{"compound": "Zn on Si's site near the interface of amorphous SiO2 on amorphous InGaZnO4", "system": "1.0 Å into the amorphous SiO2 from interface 1, at a site bonded to 4 O", "method": "DFT-HSE06", "remark": "one site in one model; shallow levels aren't counted; includes a wider rearrangement of the stack", "most stable defect charge state with the Fermi energy at the amorphous InGaZnO4 valence-band edge [e]": 2, "stable charge state with the Fermi level at the conduction band minimum of a-InGaZnO4 [e]": -2}
{"compound": "vacant O site with NH introduced, near the interface of amorphous Al2O3 on amorphous InGaZnO4", "system": "a-InGaZnO4 side of interface 1, d = 0.2 Å", "method": "HISS", "remark": "one site in one model; shallow levels aren't counted; the passivant doesn't stay bonded at the defect; the defect moves or rebonds away from this site; includes a wider rearrangement of the stack; a more oxidized form may be more stable", "most stable defect charge state with the Fermi energy at the amorphous InGaZnO4 valence-band edge [e]": 6}